Calculated properties

rhombohedral Zr2Ni3Sn2 [R3m, rhombohedral], neutral V_Sn defect (7-fold site), 28-atom cell, μ_i = μ_i(pure element) by PBEsol => energy of formation 2.36 eV
Au6AgSn5 [Pm], neutral Sn vacancy (site 5 of 5), 24-atom cell, from the pure elements by MS-B86bl (remark: doubtful: it includes the strain energy of another functional's geometry) => energy of formation 1.53 eV
triclinic ordered Sn0.25Si0.75 [P1, triclinic], neutral V_Sn defect (site 2 of 2), tin-rich, 32 atoms/cell by r2SCAN+rVV10 => energy of formation 3.49 eV
orthorhombic ScPtZn [Cmcm, orthorhombic], neutral Pt_Sc defect, 36-atom cell, μ_i = μ_i(pure element) by HSE06 (remark: doubtful: it includes the strain energy of another functional's geometry) => energy of formation 1.98 eV